Calculated properties

crystal; symmetry; system; theory; remark; quadrupolar coupling constant χ of oxygen-17 [MHz]; N↑ − N↓ in the atom's Voronoi cell [electrons]
α-quartz SiO2; P3221; Ge on Si's site next to a vacancy of O, charge -1, spin 1/2, about C1 symmetry, nucleus: O with 1 Si at 1.57 Å and 1 Ge at 1.87 Å, 1.87 Å from the atom with the most spin; r2SCAN on HSE06 geometries; a lower, rearranged state exists; -4.84; 0.099